First-principles data

Within PET-OMAD-S (machine-learned potential), Sn_Zr in Zr3Ag3S8 in R-3m, No. 166 (substituted fraction x = 1/6) is found to have a substitution energy of 3.47 eV.

Cl_O in MgLa2NbO6 in R-3, No. 148 (substituted fraction x = 1/18) was studied in DFT (r2SCAN) (remark: doubtful), where its substitution energy equals 3.81 eV.

Nb substituting for Ta (6-fold site) in Zr2Ta4C5Si in Pm (1 in 8) was studied in DFT (PBEsol), where its substitution energy equals 0.10 eV.

Within hybrid DFT (HSE06), Zn_In in MgCu4In in F-43m, No. 216 (substituted fraction x = 1/4) is found to have a substitution energy of 0.41 eV.

Within rVV10, P_S (3-fold site) in Bi3S4 in R-3m, No. 166 (substituted fraction x = 1/16) is found to have a substitution energy of 0.65 eV.

Ti_V in VTe2H in R3m, No. 160 (substituted fraction x = 1/13) was studied in HSE06+D3(BJ) (remark: doubtful: it includes the strain energy of another functional's geometry), where its substitution energy equals -0.60 eV.

Within DFT (r2SCAN), P substituting for Ge (next to 3 Si and 1 Sn) in SnGe2Si5 in Pm (1 in 8) is found to have a substitution energy of 0.35 eV.

P_C (next to 4 Si) in GeSi5C2 in P3m1, No. 156 (substituted fraction x = 1/8) was studied in DFT (PBEsol), where its substitution energy equals -0.62 eV.

Within DFT (r2SCAN), Ti_Pb in alpha-PbO in P4/nmm, No. 129 (substituted fraction x = 1/16) (remark: doubtful: it includes the strain energy of another functional's geometry) is found to have a substitution energy of -2.29 eV.

Au_Ga in Ga2S2Te in I41md, No. 109 (substituted fraction x = 1/12) was studied in PET-OMat-S (machine-learned potential), where its substitution energy equals 2.54 eV.

Within DFT (PBEsol), Ba_Cs in CsAuH3 in I4/mmm, No. 139 (substituted fraction x = 1/6) is found to have a substitution energy of -0.43 eV.

Within DFT (r2SCAN), Cu substituting for Ni (11-fold site) in Ni6HfGe4 in P-6m2 (1 in 18) is found to have a substitution energy of 0.66 eV.

As_P in KNa2Au3P2 in R-3m, No. 166 (substituted fraction x = 1/16) was studied in hybrid DFT (HSE06), where its substitution energy equals -0.07 eV.

Ba substituting for Nb in AlB2-type NbB2 in P6/mmm (1 in 8) was studied in mBEEF (remark: doubtful: it includes the strain energy of another functional's geometry), where its substitution energy equals 7.44 eV.

Zn_Al (site 2 of 4) in Hf3NbAl8 in Cm, No. 8 (substituted fraction x = 1/24) was studied in hybrid DFT (HSE06), where its substitution energy equals -0.21 eV.

Rb substituting for Ba in Ba2Pt6GaGe in R-3m (1 in 6) was studied in hybrid DFT (HSE06), where its substitution energy equals 2.08 eV.

Hf substituting for La in La2ZnTiO6 in P21/c (1 in 8) was studied in r2SCAN+D3(BJ), where its substitution energy equals 2.31 eV.

Within DFT (r2SCAN), Sb substituting for Al in fluorite-type PtAl2 in Fm-3m (1 in 16) is found to have a substitution energy of 1.04 eV.

Mo_W in WMn2Si in Fm-3m, No. 225 (substituted fraction x = 1/8) was studied in r2SCAN+SOC (remark: doubtful: it includes the strain energy of another functional's geometry), where its substitution energy equals -0.01 eV.

Within DFT (r2SCAN), P substituting for Ni in NiWO4 in P2/c (1 in 4) (remark: not the ground state) is found to have a substitution energy of 1.84 eV.

Y_Bi (next to 3 Cl and 3 Se) in Bi2SSeCl2 in P3m1, No. 156 (substituted fraction x = 1/8) was studied in r2SCAN+D3(BJ), where its substitution energy equals -5.04 eV.

Al_Ge (next to 6 Se) in Sn2Ge2SSe7 in P1, No. 1 (substituted fraction x = 1/4) was studied in r2SCAN+D3(BJ), where its substitution energy equals -1.36 eV.

Fe_Cu (4-fold site) in Sr3Cu9Al2 in C2/m, No. 12 (substituted fraction x = 1/18) was studied in hybrid DFT (HSE06), where its substitution energy equals 0.51 eV.

Be_Fe in FeB in Cmcm, No. 63 (substituted fraction x = 1/12) was studied in hybrid DFT (HSE06) (remark: doubtful: it includes the strain energy of another functional's geometry), where its substitution energy equals 1.09 eV.

Within DFT (LDA), Re_Sb (site 1 of 2) in hexagonal GeSb4Te7 in P-3m1, No. 164 (substituted fraction x = 1/12) (remark: doubtful: it includes the strain energy of another functional's geometry) is found to have a substitution energy of 1.92 eV.

Within DFT (PBEsol), N_O (next to 2 Ni) in Y2Ni2O7 in Fd-3m, No. 227 (substituted fraction x = 1/28) (remark: doubtful: the cell isn't fully relaxed) is found to have a substitution energy of 3.68 eV.

Se substituting for S (site 2 of 3) in Rb2Ag4S3 in C2/m (1 in 12) was studied in PBEsol+D3(BJ) (remark: doubtful: it includes the strain energy of another functional's geometry), where its substitution energy equals 0.27 eV.

Te substituting for Br (site 1 of 2) in KSr2InBr6 in R3 (1 in 18) was studied in DFT (PBEsol), where its substitution energy equals 2.52 eV.

Ge substituting for Mg in LiNbO3-type MgTiO3 in R3c (1 in 8) was studied in DFT (PBEsol), where its substitution energy equals 4.41 eV.

Cd_Ge in orthorhombic Cu2GeSe3 (substituted fraction x = 1/5) was studied in MACE-MPA-0 (machine-learned potential), where its substitution energy equals -0.31 eV.

Within DFT (PBEsol), Ta substituting for Sc in ScCu5 in F-43m (1 in 4) is found to have a substitution energy of 1.49 eV.

Bi substituting for S in AgPS in Pnma (1 in 8) was studied in SevenNet-0 (machine-learned potential), where its substitution energy equals 0.66 eV.